Relaxed structures from a DFT study of C on Sb's site at the Ga core of the 30° Shockley partial in GaSb (F-43m)

They can include metastable forms and reference structures, such as a clean host or a free molecule. Learned potentials proposed many of the starting structures, and made any amorphous part.

The defect in the dipole's cell (CGa288Sb287, charge +1), relaxed in r2SCAN:
576
Lattice="23.1983 -21.2788 1.0439 21.9976 21.2788 -0.9209 0 0 17.3492" pbc="T T T"
Sb 13.514 10.193 -0.387
Ga 16.029 11.1 -0.266
Ga 31.083 11.05 -0.324
Sb 16.045 13.779 -0.256
Sb 18.603 6.646 -0.195
Sb 26.131 6.624 -0.16
Ga 21.115 7.517 -0.16
Ga 28.624 7.508 -0.214
Sb 21.084 10.171 -0.177
Sb 28.594 10.157 -0.226
Ga 23.591 11.048 -0.171
Ga 18.584 14.606 -0.155
Ga 26.091 14.587 -0.168
Sb 23.711 3.085 -0.071
Ga 18.673 3.991 -0.121
Ga 26.201 3.972 -0.095
Sb 23.591 13.704 -0.136
Sb 26.117 17.243 -0.091
Sb 18.656 17.26 -0.065
Ga 21.171 18.16 -0.038
Sb 21.355 -0.446 0.077
Ga 23.85 0.433 0.058
Ga 16.465 0.452 0.063
Sb 14.02 -0.482 0.152
Ga 14.04 -3.146 0.303
Ga 29.068 -3.11 0.287
Sb 31.691 -7.514 0.447
Ga 11.613 -6.831 0.496
Sb 11.63 -4.217 0.506
Sb 34.238 -3.904 0.471
Sb 9.084 -7.594 0.633
Ga 34.207 -6.582 0.556
Ga 6.606 -3.135 0.767
Ga 36.777 -3.019 0.934
Sb 6.64 -0.457 0.924
Ga 4.202 0.477 1.033
Sb 44.507 -0.447 1.136
Sb 36.901 -0.365 1.215
Ga 42.006 0.459 1.184
Sb 4.561 3.117 1.298
Ga 7.118 3.984 1.373
Ga 37.328 4.002 1.545
Sb 7.177 6.645 1.478
Sb 37.364 6.654 1.628
Ga 9.714 7.495 1.694
Sb 12.359 3.046 1.832
Sb 34.836 3.2 1.827
Ga 32.366 7.551 1.787
Sb 32.348 10.192 1.818
Ga 12.253 11.091 1.762
Sb 14.809 6.642 1.864
Sb 29.89 6.634 1.941
Sb 17.3 10.202 1.92
Sb 10.359 -0.675 2.006
Ga 14.866 3.98 1.951
Ga 29.946 3.981 2.019
Sb 22.374 6.629 2.019
Ga 17.323 7.538 1.951
Ga 24.875 7.507 2.01
Sb 24.841 10.161 1.995
Ga 27.34 11.039 1.951
Ga 19.822 11.059 1.986
Sb 19.833 13.716 2.018
Sb 27.33 13.69 1.983
Ga 22.344 14.6 2.039
Sb 19.944 3.1 2.074
Sb 27.466 3.084 2.074
Ga 22.446 3.975 2.085
Sb 22.395 17.258 2.124
Ga 24.902 18.15 2.105
Sb 25.142 -0.457 2.225
Sb 32.514 -0.457 2.193
Ga 20.11 0.449 2.249
Ga 27.633 0.433 2.192
Ga 22.75 -17.273 2.331
Sb 17.621 -0.446 2.292
Ga 12.732 0.437 2.263
Sb 20.237 -18.166 2.354
Sb 22.825 -14.617 2.42
Ga 25.338 -13.732 2.436
Ga 22.833 -6.643 2.442
Sb 22.773 -3.988 2.376
Ga 17.76 -3.1 2.397
Ga 25.276 -3.11 2.385
Ga 17.848 -13.717 2.476
Sb 17.855 -11.066 2.512
Sb 25.365 -11.073 2.472
Ga 20.353 -10.18 2.467
Ga 27.881 -10.196 2.522
Sb 20.331 -7.526 2.454
Sb 27.874 -7.536 2.5
Ga 15.319 -6.66 2.534
Sb 15.278 -4.005 2.482
Sb 30.351 -3.994 2.497
Ga 30.389 -6.654 2.586
Ga 10.337 -3.267 2.612
Ga 32.86 -3.079 2.556
Ga 34.825 0.673 2.62
Sb 32.939 -11.104 2.691
Ga 12.851 -10.216 2.66
Sb 12.838 -7.576 2.692
Sb 35.475 -7.509 2.754
Ga 7.827 -6.719 2.819
Sb 7.84 -4.075 2.882
Ga 38.003 -6.646 2.976
Ga 8.091 0.446 2.993
Sb 38.057 -3.987 3.07
Ga 40.604 -3.132 3.155
Sb 3.015 -0.458 3.194
Ga 0.535 0.455 3.241
Sb 40.851 -0.476 3.366
Ga 38.391 0.412 3.378
Sb 8.425 3.062 3.53
Sb 38.535 3.088 3.692
Ga 36.126 7.539 3.82
Ga 10.995 3.88 3.924
Sb 10.991 6.571 3.896
Ga 33.624 4.172 3.972
Sb 33.598 6.776 3.969
Ga 13.512 7.5 4.01
Sb 13.515 10.179 3.958
Ga 31.096 11.052 4.011
Sb 18.592 6.651 4.144
Ga 28.634 7.519 4.114
Sb 28.6 10.168 4.108
Ga 16.036 11.065 4.089
Sb 16.056 13.73 4.115
Sb 16.153 3.097 4.165
Sb 31.213 3.09 4.167
Ga 18.665 3.99 4.22
Ga 26.207 3.971 4.237
Sb 26.143 6.625 4.175
Ga 21.109 7.517 4.18
Sb 21.081 10.174 4.161
Ga 23.59 11.055 4.167
Sb 23.594 13.714 4.2
Ga 18.581 14.595 4.194
Ga 26.101 14.596 4.17
Sb 26.148 17.256 4.246
Sb 23.718 3.087 4.265
Sb 18.635 17.251 4.283
Ga 21.153 18.149 4.309
Sb 28.816 -0.462 4.417
Sb 21.406 -0.447 4.407
Ga 23.894 0.437 4.39
Ga 31.28 0.414 4.362
Ga 16.302 0.45 4.431
Sb 23.984 -18.165 4.494
Ga 19.017 -17.269 4.549
Ga 26.51 -17.267 4.516
Ga 21.516 -3.101 4.536
Sb 13.798 -0.474 4.544
Sb 19.083 -14.613 4.629
Sb 26.589 -14.61 4.609
Ga 21.584 -13.725 4.598
Sb 21.6 -11.068 4.634
Ga 24.106 -10.185 4.637
Sb 24.089 -7.529 4.621
Ga 19.082 -6.644 4.625
Sb 19.025 -3.991 4.564
Sb 26.545 -4 4.578
Ga 14.014 -3.124 4.644
Ga 29.05 -3.108 4.625
Ga 29.115 -13.732 4.679
Sb 29.153 -11.067 4.705
Ga 16.611 -10.184 4.692
Sb 16.588 -7.535 4.686
Ga 26.6 -6.655 4.653
Sb 14.13 -11.102 4.781
Ga 31.679 -10.187 4.831
Sb 31.696 -7.51 4.779
Ga 11.551 -6.653 4.846
Sb 34.246 -3.888 4.79
Ga 34.216 -6.575 4.882
Sb 11.526 -3.983 4.859
Sb 9.076 -7.579 4.971
Ga 6.662 -3.15 5.102
Ga 36.815 -3.081 5.243
Sb 6.878 -0.479 5.209
Ga 34.906 0.69 5.152
Ga 4.364 0.449 5.335
Sb 44.502 -0.461 5.526
Sb 37.199 -0.458 5.622
Ga 42.038 0.458 5.584
Sb 4.577 3.106 5.628
Ga 7.126 3.974 5.692
Sb 7.184 6.639 5.804
Ga 37.35 4.061 5.887
Sb 34.884 3.194 6.047
Sb 37.375 6.695 5.975
Ga 9.718 7.495 6.025
Ga 12.252 11.097 6.097
Sb 12.321 3.027 6.19
Sb 14.797 6.626 6.212
Ga 32.352 7.588 6.162
Sb 32.345 10.218 6.177
Ga 14.847 3.957 6.299
Ga 29.937 3.99 6.305
Sb 29.885 6.643 6.279
Ga 17.314 7.527 6.303
Ga 24.88 7.504 6.343
Sb 17.297 10.194 6.281
Sb 24.841 10.157 6.33
Ga 27.34 11.032 6.29
Ga 19.82 11.056 6.328
Sb 27.325 13.682 6.325
Sb 19.951 3.1 6.407
Sb 27.461 3.088 6.417
Ga 22.452 3.975 6.422
Sb 22.378 6.628 6.354
Sb 19.834 13.715 6.364
Ga 22.346 14.601 6.379
Ga 24.905 18.158 6.435
Sb 32.773 -0.381 6.45
Sb 22.397 17.259 6.462
Sb 17.654 -0.451 6.565
Sb 25.116 -0.457 6.6
Ga 20.137 0.449 6.55
Ga 27.595 0.437 6.577
Sb 20.245 -18.161 6.703
Ga 22.753 -17.265 6.679
Sb 22.775 -3.986 6.721
Ga 17.763 -3.105 6.721
Ga 25.278 -3.109 6.729
Sb 22.827 -14.609 6.761
Ga 17.865 -13.702 6.814
Ga 25.338 -13.718 6.777
Sb 25.37 -11.061 6.809
Ga 20.359 -10.174 6.81
Sb 20.332 -7.521 6.8
Sb 27.888 -7.52 6.836
Ga 22.834 -6.641 6.786
Sb 15.282 -4.012 6.8
Sb 30.379 -3.965 6.822
Ga 12.569 0.422 6.763
Sb 17.861 -11.055 6.854
Ga 27.887 -10.182 6.862
Ga 15.327 -6.666 6.857
Ga 30.407 -6.632 6.918
Ga 32.89 -3.023 6.872
Sb 32.94 -11.103 7.026
Ga 12.863 -10.237 6.953
Sb 12.847 -7.593 6.953
Sb 35.471 -7.502 7.091
Ga 10.307 -3.261 7.136
Ga 7.823 -6.737 7.17
Ga 38.002 -6.654 7.329
Sb 7.819 -4.094 7.256
Sb 38.047 -3.995 7.429
Ga 40.593 -3.133 7.51
Sb 3.051 -0.449 7.49
Ga 7.926 0.475 7.49
Ga 0.559 0.454 7.582
Sb 10.284 -0.668 7.743
Sb 40.822 -0.472 7.756
Ga 38.376 0.473 7.859
Sb 8.388 3.087 7.884
Sb 38.531 3.129 8.046
Ga 33.624 4.061 8.226
Sb 10.983 6.585 8.238
Ga 36.132 7.556 8.172
Ga 10.974 3.897 8.273
Sb 33.632 6.699 8.286
Ga 13.507 7.512 8.349
Sb 13.514 10.194 8.297
Sb 28.595 10.155 8.449
Ga 31.085 11.047 8.369
Ga 16.03 11.096 8.444
Sb 16.171 3.09 8.501
Sb 31.186 3.126 8.489
Sb 18.603 6.647 8.482
Sb 26.135 6.623 8.518
Ga 21.115 7.516 8.515
Ga 28.628 7.506 8.456
Sb 21.084 10.171 8.498
Ga 23.591 11.048 8.503
Sb 23.591 13.704 8.537
Sb 16.045 13.773 8.488
Ga 18.581 14.607 8.536
Ga 26.091 14.586 8.507
Ga 31.431 0.487 8.594
Sb 23.715 3.085 8.607
Ga 18.673 3.992 8.554
Ga 26.206 3.971 8.578
Sb 26.117 17.242 8.584
Sb 18.643 17.265 8.63
Sb 28.944 -0.45 8.723
Ga 16.464 0.452 8.737
Ga 21.163 18.16 8.652
Sb 23.989 -18.164 8.836
Ga 26.517 -17.269 8.849
Sb 14.019 -0.483 8.825
Sb 21.362 -0.445 8.762
Ga 23.859 0.434 8.754
Ga 19.031 -17.264 8.9
Sb 26.593 -14.611 8.94
Ga 21.588 -13.721 8.94
Sb 19.011 -3.985 8.904
Sb 26.569 -3.984 8.916
Ga 21.505 -3.098 8.875
Sb 19.087 -14.609 8.972
Ga 29.121 -13.74 9.011
Sb 21.608 -11.064 8.974
Sb 29.156 -11.071 9.041
Ga 16.603 -10.184 9.033
Ga 24.115 -10.178 8.977
Sb 16.573 -7.532 9.028
Sb 24.104 -7.521 8.959
Ga 19.069 -6.64 8.966
Ga 26.616 -6.642 8.99
Ga 14.039 -3.146 8.977
Ga 29.085 -3.103 8.96
Sb 14.108 -11.072 9.129
Sb 31.693 -7.508 9.116
Sb 34.221 -3.886 9.128
Ga 31.679 -10.186 9.167
Ga 11.614 -6.832 9.168
Ga 34.21 -6.572 9.221
Sb 11.63 -4.218 9.178
Sb 9.085 -7.597 9.316
Ga 6.606 -3.137 9.442
Ga 36.773 -3.104 9.602
Sb 6.638 -0.458 9.6
Ga 4.201 0.479 9.713
Sb 44.498 -0.45 9.89
Ga 41.991 0.45 9.979
Sb 4.562 3.119 9.975
Ga 7.119 3.988 10.047
Sb 37.124 -0.473 10.056
Sb 7.179 6.652 10.153
Ga 37.389 4.027 10.284
Sb 37.38 6.673 10.324
Ga 34.855 0.698 10.361
Sb 34.863 3.287 10.429
Ga 9.716 7.505 10.37
Ga 12.255 11.114 10.439
Sb 12.359 3.045 10.506
Sb 14.81 6.641 10.541
Ga 32.382 7.527 10.493
Sb 32.356 10.175 10.511
Ga 14.866 3.979 10.626
Sb 29.895 6.639 10.621
Ga 17.325 7.53 10.634
Sb 17.306 10.192 10.612
Ga 27.341 11.037 10.626
Sb 10.36 -0.675 10.671
Sb 19.944 3.097 10.747
Ga 29.944 3.989 10.673
Sb 22.374 6.628 10.694
Ga 24.875 7.507 10.684
Sb 24.842 10.16 10.669
Ga 19.826 11.057 10.664
Sb 19.838 13.714 10.699
Sb 27.332 13.687 10.657
Ga 22.349 14.595 10.717
Sb 27.472 3.082 10.755
Ga 22.446 3.975 10.76
Sb 22.399 17.251 10.802
Ga 24.905 18.148 10.781
Sb 25.179 -0.451 10.917
Sb 32.593 -0.451 10.885
Ga 12.731 0.436 10.936
Ga 20.104 0.447 10.924
Ga 27.687 0.434 10.895
Ga 22.752 -17.27 11.023
Sb 17.616 -0.448 10.967
Sb 20.237 -18.168 11.059
Sb 22.827 -14.614 11.102
Ga 25.342 -13.725 11.115
Sb 25.372 -11.065 11.148
Ga 20.359 -10.175 11.145
Sb 20.336 -7.521 11.131
Ga 22.838 -6.637 11.118
Sb 22.781 -3.982 11.052
Ga 17.758 -3.101 11.072
Ga 25.286 -3.105 11.062
Ga 17.867 -13.708 11.161
Sb 17.86 -11.06 11.19
Ga 27.889 -10.183 11.199
Sb 27.89 -7.521 11.175
Ga 15.318 -6.662 11.207
Sb 15.277 -4.008 11.155
Sb 30.385 -3.971 11.172
Ga 12.854 -10.222 11.326
Ga 30.409 -6.635 11.262
Ga 10.337 -3.266 11.283
Ga 32.918 -3.09 11.277
Sb 32.944 -11.089 11.366
Sb 12.838 -7.581 11.362
Sb 35.478 -7.476 11.432
Ga 7.828 -6.719 11.498
Sb 7.841 -4.076 11.557
Ga 37.983 -6.562 11.705
Ga 8.099 0.45 11.662
Ga 40.572 -3.112 11.84
Sb 38 -3.865 11.858
Sb 3.036 -0.462 11.884
Ga 0.564 0.455 11.949
Sb 40.648 -0.449 12.136
Sb 8.43 3.066 12.201
Sb 38.485 3.042 12.467
Ga 36.13 7.553 12.504
Ga 38.09 0.333 12.649
Ga 10.998 3.884 12.598
Sb 10.994 6.576 12.57
Sb 13.516 10.188 12.63
Ga 33.628 4.045 12.674
Sb 33.636 6.684 12.66
Ga 13.514 7.506 12.682
Ga 31.098 11.047 12.693
Sb 16.152 3.093 12.839
Sb 18.596 6.64 12.819
Sb 26.141 6.627 12.85
Ga 28.633 7.518 12.793
Sb 21.085 10.17 12.835
Sb 28.601 10.167 12.784
Ga 16.033 11.081 12.767
Ga 23.593 11.051 12.841
Sb 16.056 13.754 12.798
Ga 26.107 14.593 12.843
Sb 23.718 3.088 12.938
Sb 31.187 3.109 12.857
Ga 18.665 3.982 12.895
Ga 26.207 3.974 12.913
Ga 21.109 7.514 12.854
Sb 23.602 13.709 12.874
Ga 18.585 14.607 12.867
Sb 26.154 17.252 12.919
Sb 18.631 17.261 12.952
Ga 21.152 18.145 12.982
Sb 28.936 -0.456 13.112
Sb 21.405 -0.448 13.078
Ga 16.296 0.448 13.105
Ga 23.893 0.437 13.06
Ga 31.425 0.476 13.094
Sb 23.997 -18.163 13.178
Ga 26.52 -17.258 13.195
Sb 19.023 -3.991 13.238
Ga 21.515 -3.101 13.209
Sb 13.793 -0.476 13.218
Ga 18.994 -17.309 13.256
Sb 19.067 -14.639 13.317
Sb 26.599 -14.6 13.286
Ga 21.571 -13.737 13.278
Sb 21.597 -11.074 13.311
Ga 24.105 -10.186 13.312
Sb 24.096 -7.526 13.296
Ga 19.08 -6.645 13.3
Ga 26.609 -6.648 13.327
Sb 26.562 -3.989 13.253
Ga 14.012 -3.126 13.318
Ga 29.078 -3.112 13.305
Ga 29.125 -13.715 13.355
Sb 29.17 -11.045 13.381
Ga 16.609 -10.186 13.369
Sb 16.586 -7.536 13.361
Sb 14.121 -11.093 13.457
Ga 31.7 -10.149 13.505
Sb 31.734 -7.459 13.455
Ga 11.55 -6.654 13.517
Sb 11.524 -3.983 13.531
Sb 34.37 -3.758 13.49
Sb 9.077 -7.583 13.648
Ga 34.263 -6.482 13.56
Ga 6.667 -3.148 13.774
Sb 6.904 -0.48 13.881
Ga 36.903 -2.478 14.028
Ga 4.401 0.451 14.006
Sb 44.484 -0.466 14.202
C 37.077 -0.405 14.298
Ga 42.002 0.432 14.264
Sb 4.591 3.109 14.301
Ga 7.135 3.98 14.365
Sb 7.191 6.647 14.477
Ga 37.378 4.141 14.615
Ga 35.333 0.478 14.659
Sb 37.365 6.752 14.673
Ga 9.723 7.505 14.697
Sb 34.955 3.125 14.772
Ga 32.371 7.543 14.841
Sb 32.351 10.185 14.846
Ga 12.257 11.114 14.767
Sb 12.322 3.026 14.863
Sb 14.797 6.624 14.883
Sb 17.303 10.185 14.942
Ga 14.847 3.956 14.971
Ga 29.927 3.996 15.02
Sb 22.376 6.628 15.028
Sb 29.885 6.644 14.957
Ga 17.316 7.52 14.971
Ga 24.877 7.505 15.018
Sb 24.841 10.157 15.005
Ga 27.339 11.033 14.965
Ga 19.823 11.054 14.999
Sb 19.841 13.712 15.03
Sb 27.327 13.682 15.001
Sb 19.949 3.097 15.081
Sb 27.456 3.084 15.09
Ga 22.45 3.975 15.095
Ga 22.352 14.596 15.05
Sb 22.405 17.253 15.129
Ga 24.912 18.155 15.104
Sb 17.649 -0.452 15.237
Sb 32.849 -0.433 15.232
Ga 20.13 0.447 15.219
Ga 27.612 0.432 15.234
Sb 25.127 -0.458 15.256
Sb 20.25 -18.187 15.391
Ga 22.753 -17.266 15.354
Sb 22.824 -14.613 15.437
Sb 22.775 -3.985 15.393
Ga 17.76 -3.106 15.395
Ga 25.278 -3.109 15.4
Ga 12.57 0.421 15.439
Ga 17.869 -13.693 15.498
Ga 25.336 -13.719 15.451
Sb 25.37 -11.062 15.484
Sb 17.861 -11.048 15.531
Ga 20.359 -10.171 15.485
Ga 27.888 -10.182 15.536
Sb 20.333 -7.519 15.473
Sb 27.891 -7.521 15.511
Ga 15.324 -6.666 15.532
Ga 22.834 -6.64 15.458
Sb 15.279 -4.013 15.474
Sb 30.381 -3.974 15.508
Ga 12.854 -10.229 15.628
Sb 12.842 -7.588 15.627
Ga 30.412 -6.638 15.595
Ga 32.907 -3.091 15.567
Sb 32.946 -11.089 15.699
Sb 35.471 -7.477 15.762
Ga 7.822 -6.731 15.841
Ga 10.308 -3.261 15.812
Sb 7.819 -4.09 15.93
Ga 37.974 -6.553 15.96
Sb 38.027 -3.857 16.074
Sb 3.079 -0.453 16.145
Ga 38.053 0.282 16.084
Ga 40.595 -3.115 16.181
Ga 0.597 0.454 16.219
Ga 7.935 0.477 16.168
Sb 10.288 -0.669 16.426
Sb 40.641 -0.453 16.365
Sb 8.392 3.09 16.558
Sb 38.484 2.99 16.679
Ga 10.976 3.898 16.946
Sb 10.984 6.586 16.91
Ga 36.107 7.583 16.864
Ga 33.651 3.981 16.976
Sb 33.637 6.643 16.967
Ga 13.508 7.511 17.019
Sb 16.171 3.09 17.175
Sb 31.183 3.111 17.176
Ga 31.406 0.472 17.316
Sb 28.919 -0.459 17.385
Sb 24.002 -18.166 17.502
Ga 26.525 -17.268 17.519
Ga 21.503 -3.099 17.547
Ga 18.97 -17.311 17.557
Sb 19.065 -14.642 17.646
Sb 26.596 -14.611 17.612
Ga 21.568 -13.74 17.614
Sb 21.598 -11.078 17.646
Ga 24.105 -10.189 17.65
Sb 24.096 -7.53 17.632
Ga 19.067 -6.64 17.64
Sb 19.009 -3.985 17.577
Sb 26.557 -3.993 17.588
Ga 29.123 -13.741 17.685
Sb 29.155 -11.074 17.715
Ga 16.598 -10.182 17.709
Sb 16.571 -7.531 17.702
Ga 26.608 -6.651 17.662
Sb 14.096 -11.053 17.807
Ga 31.679 -10.191 17.843
